DFT results

MoRh3Al2 (space group P4/mmm), +0.75% uniaxial strain along [001]; r²SCAN (remark: doubtful: the average over energy may be far from the value at the Fermi level itself, and can even change the other way); electronic density of states near the Fermi level (within about 0.2 eV) 0.371 states/eV per atom
SrIr2B2 (space group Fddd); PBEsol; electronic density of states near the Fermi level (within about 0.2 eV) 0.174 states/eV per atom
Hf2ZrVN4 (space group Pmmm); MS1; electronic density of states near the Fermi level (within about 0.2 eV) 0.251 states/eV per atom; spin polarisation near the Fermi level -10.47 %; largest local magnetic moment (spin contribution) 2.109 Bohr magnetons
InSe (space group Pm-3m), on the lattice of InTe; GW (G₀W₀@PBEsol); electronic density of states near the Fermi level (within about 0.2 eV) 0.755 states/eV per atom; mean Fermi speed 5.278 10⁵ m/s
Cu2GeTe3 (space group Imm2); HLE17; electronic density of states near the Fermi level (within about 0.2 eV) 0.152 states/eV per atom
Pd8Tl (space group I4/mmm), on the lattice of Pd8Al; r²SCAN; electronic density of states near the Fermi level (within about 0.2 eV) 1.066 states/eV per atom
IrCuAl2 (space group Cmme), -2.4% uniaxial strain along [010], other dimensions held; r2SCAN+D3(BJ); electronic density of states near the Fermi level (within about 0.2 eV) 0.077 states/eV per atom; E_strained − E_unstrained 9.201 meV atom⁻¹; uniaxial stress (tension positive) -9.627 GPa
NiRh2Cu5 (space group Pmmm); WC; electronic density of states near the Fermi level (within about 0.2 eV) 1.087 states/eV per atom
TiNb2Ge (space group Cmcm); PBEsol; electronic density of states near the Fermi level (within about 0.2 eV) 0.758 states/eV per atom; Hill-averaged shear modulus GH 55.02 GPa; Hill-averaged Young's modulus 148.9 GPa; VRH Poisson's ratio 0.353; isotropic aggregate VP 5.568 km s⁻¹; transverse acoustic velocity vT in polycrystalline form 2.654 km s⁻¹
FeRh2Al3 (space group P4/mmm), +3.6% shear strain between [100] and [001]; rSCAN; electronic density of states near the Fermi level (within about 0.2 eV) 0.360 states/eV per atom
Ni3Ag2Ga (space group Cmmm); LDA; electronic density of states near the Fermi level (within about 0.2 eV) 0.497 states/eV per atom
TiAuNiGa (space group F-43m), on the lattice of TiPdNiGa; HSE06; electronic density of states near the Fermi level (within about 0.2 eV) 0.354 states/eV per atom; largest local magnetic moment (spin contribution) 0.001 Bohr magnetons
AgCuAl (space group Imma), on the lattice of PtCuAl; PBEsol; electronic density of states near the Fermi level (within about 0.2 eV) 0.213 states/eV per atom
Tl2AgSb (space group Amm2), at 2 GPa; PBEsol; electronic density of states near the Fermi level (within about 0.2 eV) 0.339 states/eV per atom; mean Fermi speed 8.346 10⁵ m/s
Mg2PtGaO6 (space group R3); SCAN; electronic density of states near the Fermi level (within about 0.2 eV) 0.501 states/eV per atom
LaMo2Si2C (space group P4/mmm); vdW-DF2; electronic density of states near the Fermi level (within about 0.2 eV) 0.555 states/eV per atom
PtRu (space group R-3m); WC; electronic density of states near the Fermi level (within about 0.2 eV) 1.417 states/eV per atom; mean Fermi speed 4.335 10⁵ m/s
Hf3AlAs (space group Cmcm); HISS; electronic density of states near the Fermi level (within about 0.2 eV) 0.454 states/eV per atom
MoCr2Ge (space group Ama2), -3% biaxial strain in the (010) plane; r²SCAN; electronic density of states near the Fermi level (within about 0.2 eV) 0.626 states/eV per atom; mean in-plane stress σ∥ (positive = tensile) -15.29 GPa
Ag2CuSn2 (space group I4/mmm); vdW-DF3-opt1; electronic density of states near the Fermi level (within about 0.2 eV) 0.343 states/eV per atom
Au5Zn4Pb (space group P4/mmm), on the lattice of Au5Zn4Ge; vdW-DF-cx; electronic density of states near the Fermi level (within about 0.2 eV) 0.256 states/eV per atom
RhCu7 (space group Fm-3m), +1% biaxial strain in the (001) plane; HSE06; electronic density of states near the Fermi level (within about 0.2 eV) 0.309 states/eV per atom; E_strained − E_unstrained 0.713 meV atom⁻¹; mean in-plane stress σ∥ (positive = tensile) 1.028 GPa
VCo3Pd2 (space group C2/m), on the lattice of VCo3Ni2; PBEsol; electronic density of states near the Fermi level (within about 0.2 eV) 1.119 states/eV per atom; spin polarisation near the Fermi level 0.59 %; largest local magnetic moment (spin contribution) 0.100 Bohr magnetons
MgY2GaO (space group P4/mmm); LDA; electronic density of states near the Fermi level (within about 0.2 eV) 0.602 states/eV per atom